When Cr2NiS4 (monoclinic, C2/m) is measured, the ordered moment is 2 μB (for Cr, neutron diffraction). Calculations on Cr2NiS4 (space group I4_1/amd) with r²SCAN yield a largest atomic moment of 2.68 μB, a magnetisation of 0.40 T and a size of the spin polarisation at Fermi level of 96 %. Calculations on ThMnI6 (space group P-31m) with r²SCAN+U+rVV10 yield a largest atomic moment of 4.62 μB, a magnetisation of 0.00 T and a lead of parallel spins over the best other order of -1 meV per magnetic atom. With r²SCAN, we obtain for OsMnF6 (space group R-3) a largest atomic moment of 4.15 μB and a magnetisation of 0.33 T. With r²SCAN+U, we obtain for CoMoAs2O6 (space group I-42d) a largest atomic moment of 2.53 μB, a magnetisation of 0.00 T and a lead of parallel spins over the best other order of -29 meV per magnetic atom. Calculations on Li5Ni3O8 (space group Cm) with r²SCAN yield a largest atomic moment of 1.35 μB, a magnetisation of 0.00 T and a lead of parallel spins over the best other order of -77 meV per magnetic atom. With r²SCAN+U, we obtain for K2MnBr6 (space group Fm-3m) a largest atomic moment of 3.56 μB, a magnetisation of 0.00 T and a lead of parallel spins over the best other order of -6 meV per magnetic atom. Calculations on ReNbO4 (space group I4_1md) with r²SCAN yield a largest atomic moment of 0.61 μB, a magnetisation of 0.00 T and a lead of parallel spins over the best other order of -45 meV per magnetic atom. As measured, CuSeO4 (Pnma) has an ordered moment of 0.9 μB (for Cu, 7.2 K). With r²SCAN, we obtain for CuSeO4 (space group P4/n) a largest atomic moment of 0.68 μB, a magnetisation of 0.00 T and a lead of parallel spins over the best other order of -3 meV per magnetic atom.